elemental tin (Sn) [P63/mmc, no. 194], (0001) face, 22.6 Å layer with hydrogen surface passivation
functional: DFT-PBEsol
remark: doubtful
DOS within ~0.2 eV of E_F: 0.024 states/eV per atom

Nb2WMo2 (110) surface [C2/m, no. 12], t_film = 8.5 Å
functional: DFT-PBE
DOS within ~0.2 eV of E_F: 0.819 states/eV per atom

Zr2TiN3 [Immm], (001) surface, 4.7 Å film
functional: DFT-PBEsol
DOS within ~0.2 eV of E_F: 0.654 states/eV per atom

RuRhCoAl3 [Amm2], (010) surface, 10.3 Å film
functional: DFT-PBE
DOS within ~0.2 eV of E_F: 0.517 states/eV per atom